Calculated properties

Calculations on a free-standing (101) film of 6 cation layers cut from tetragonal (P42/nmc) HfO2 (indexed on a 3.6 × 3.6 × 5.2 Å cell, with 2 H2O taken up on each face, doped with 2 La for Hf and 1 O vacancy per 45 Å² cell, dopants in the outermost cation layer at the face with the lower vacuum level before doping) with r²SCAN+rVV10 (remark: not checked against measurements; includes the doped film's leaving its phase; includes a lasting rearrangement of the host) yield an average ECN of La of 6.95, a mean La–ligand bond length of 2.476 Å, a mean La Bader charge of 2.19 e, a La–La nearest-neighbour separation of 3.48 Å, a minimum distance between La and the oxygen vacancy of 3.91 Å and an avg. bond-vector change (far from dopants) of 0.20 Å.
Calculations on a free-standing (01-12) film of 8 cation layers cut from α (corundum, R-3c) Al2O3 (indexed on a 4.8 × 4.8 × 13.0 Å cell, 2×2 cell, bare, doped with 1 La for Al per 97 Å² cell, dopants in the middle layers) with r²SCAN+rVV10 (remark: not checked against measurements) yield an average ECN of La of 5.3, a mean La–ligand bond length of 2.245 Å, a mean La Bader charge of 2.05 e and an avg. bond-vector change (far from dopants) of 0.03 Å.